Calculated properties

crystal	symmetry	functional	Ta-5d N(EF) per eV per Ta atom	Ir-5d N(EF) per eV per Ir atom
MgTa2Ir2	P4/mbm	r2SCAN	0.84	0.33